First-principles data

[r²SCAN] trigonal Sr9Pb3N2 (P-3m1, No. 164): net magnetic moment μ = 0.1 Bohr magnetons per atom
[HSE06] orthorhombic KAs (P2_12_12_1, No. 19): net magnetic moment μ = 0.0 Bohr magnetons per atom
[r2SCAN+rVV10] monoclinic La4AgTe3 (P2/c, No. 13): net magnetic moment μ = 0.0 Bohr magnetons per atom
[r²SCAN] orthorhombic Mg2CdS3 (Fdd2, No. 43): net magnetic moment μ = 0.0 Bohr magnetons per atom
[r²SCAN] monoclinic LaSnF7 (P2_1/c, No. 14): net magnetic moment μ = 0.0 Bohr magnetons per atom
[r2SCAN+U] orthorhombic NaO3 (Imm2, No. 44): net magnetic moment μ = 0.0 Bohr magnetons per atom
[r2SCAN+U] monoclinic Sc3GaTi2O10 (P2_1, No. 4): net magnetic moment μ = 0.0 Bohr magnetons per atom
[r²SCAN] cubic Mo3Ni (Pm-3n, No. 223): net magnetic moment μ = 0.0 Bohr magnetons per atom
[r2SCAN+U] Fe2(SO4)3 (P21/c): net magnetic moment μ = 0.0 Bohr magnetons per atom
[r2SCAN+rVV10] tetragonal La2ZnSnBi3 (P-4m2, No. 115): net magnetic moment μ = 0.0 Bohr magnetons per atom
[r²SCAN] CoPt8 (I4/mmm): net magnetic moment μ = 0.5 Bohr magnetons per atom
[r²SCAN] tetragonal YPd4AuAl2 (I4/mmm, No. 139): net magnetic moment μ = 0.0 Bohr magnetons per atom
[r²SCAN] monoclinic NdCd4O(BO3)3 (Cm, No. 8) (remark: 4f moments left out): net magnetic moment μ = 0.0 Bohr magnetons per atom
[r2SCAN+rVV10] HfZr2Se6 (P-3m1): net magnetic moment μ = 0.0 Bohr magnetons per atom
[r²SCAN] orthorhombic Sc4GaO (Cmcm, No. 63): net magnetic moment μ = 0.0 Bohr magnetons per atom
[r²SCAN] IrBi3 (Im-3): net magnetic moment μ = 0.0 Bohr magnetons per atom
[r²SCAN] rhombohedral NaBS2 (R-3c, No. 167): net magnetic moment μ = 0.0 Bohr magnetons per atom
[r²SCAN] hexagonal Pr3Pd2PtAl3 (P-62m, No. 189) (remark: 4f moments left out): net magnetic moment μ = 0.0 Bohr magnetons per atom
[r²SCAN] hexagonal Nb2Mn3Ir (P6_3/mmc, No. 194): net magnetic moment μ = 0.0 Bohr magnetons per atom
[r²SCAN] orthorhombic LaPd2 (Cmcm, No. 63): net magnetic moment μ = 0.0 Bohr magnetons per atom
[r2SCAN+rVV10] orthorhombic Ge2Se3 (Pnma, No. 62): net magnetic moment μ = 0.0 Bohr magnetons per atom
[r²SCAN] orthorhombic Sc3Fe2Si3 (Cmcm, No. 63): net magnetic moment μ = 0.0 Bohr magnetons per atom
[r²SCAN] SrCu2O2 (I41/amd): net magnetic moment μ = 0.0 Bohr magnetons per atom
[r²SCAN] orthorhombic ScIrSi (Pnma, No. 62): net magnetic moment μ = 0.0 Bohr magnetons per atom